Calculations on a S-on-In antisite in RbIn5S8 (rubidium indium sulfide) (space group C2/m) (crystallographic site 4i, (x, y, z) = (0.21, 0, 0.84)) with r²SCAN with HSE06 band edges (remark: further charges may be stable) yield an E_ZPL (hole capture, initial charge -1) of 1.41 eV, a lattice reorganization energy λ (h⁺ capture, initial q = -1) of 0.62 eV, a mean phonon energy of the q → q + 1 hole-capture transition with q = -1 of 18 meV, a Huang–Rhys factor S (lower bound, hole capture, q = -1) of 35.2, a classical NMP hole-capture barrier (initial charge state -1) of 0.25 eV and a vertical emission energy for radiative hole capture by the -1 state of 0.79 eV.
With HSE06, we obtain for a C-on-N substitution in hexagonal BN (remark: shallow levels aren't counted) a maximum stable defect charge q of 1 e and a lowest charge at which the defect is stable of -1 e.
With r²SCAN with HSE06 band edges, we obtain for a Cr-on-Mo substitution in MoErO4Cl (space group C2/m) (remark: further charges may be stable) a luminescence band width at 300 K for capture of a hole by the defect with charge -1 of 0.73 eV.
With r²SCAN+U, we obtain for the (010) face of ZrVO4 (zirconium vanadium oxide) (space group C2/m) (terminated by ZrVO4 over ZrVO4) an outward shift δz of outer Zr atoms with respect to mid-slab of -0.04 Å and an outward shift δz of outer V atoms with respect to mid-slab of -0.14 Å.
Calculations on Ba6Ag2Al (space group Fmmm) with r²SCAN+rVV10 yield an E_exf per unit area of 43.3 meV Å⁻², a per-atom exfoliation energy of 246 meV atom⁻¹, a density of states D(EF) of the free-standing layer of 0.81 per eV per atom, a single-layer work function Φ of 2.75 eV and a M_tot (monolayer) of 2.22 μB per formula unit.
Calculations on the W-vacancy pair (W_In–V_Ga) in InGaZnO4 (indium gallium zinc oxide) (space group P2/m) (ordered alloy) with r²SCAN (remark: W_In–v_Ga can rearrange into a lower defect; W_In(+3) may not be converged; v_Ga(-1) can rearrange into a lower defect; v_Ga can rearrange into a lower defect) yield a complex binding energy for (W_In–V_Ga)^{2+} formed from W_In^{3+} + V_Ga^{-} (positive if bound) of 1.67 eV.
Calculations on the neutral Zn vacancy in intermetallic DyZn2 (space group Imma) (at the Zn-rich extreme) with r²SCAN yield an E_f of 1.77 eV.
Calculations on interstitial O in Bi2Ti4O11 (space group C2/c) with r²SCAN with HSE06 band edges yield a no. of unpaired e⁻ (charge +4) of 0.00, a no. of unpaired e⁻ (charge +3) of 1, a no. of unpaired e⁻ (charge +2) of 0.00, a no. of unpaired e⁻ (charge 0) of 0.00 and a no. of unpaired e⁻ (charge -2) of 0.00.